C15 HfCo<sub>2</sub> in Fd-3m, no. 227 / BEEF-vdW / m<sub>spin</sub>(Hf) 0.19 μ_B / m<sub>spin</sub>(Co) 0.97 μ_B